Computed values

LuSI in Pmmn, orthorhombic
functional: r2SCAN+D4
minimum energy spacing between the highest and second-highest valence bands near the band edge: 0.16 eV
mh* along the lightest direction: 0.28 m0
maximum eigenvalue of the hole effective-mass tensor: 1.53 m0
energy separation between the highest and second-highest valence bands at the VBM k-point: 0.23 eV
in-plane electron effective mass anisotropy ratio (max/min): 3.3
electron effective mass along the lightest in-plane direction: 0.34 m0

SiPCl in R3m, rhombohedral
functional: r2SCAN+rVV10
maximum eigenvalue of the hole effective-mass tensor: 7.97 m0
energy separation between the highest and second-highest valence bands at the VBM k-point: 0.00 eV
minimum interband spacing to the next-higher band over near-edge electron states: 0.44 eV
minimum energy spacing between the highest and second-highest valence bands near the band edge: 0.00 eV
electron DOS effective mass m*_DOS (limited): 1.87 m0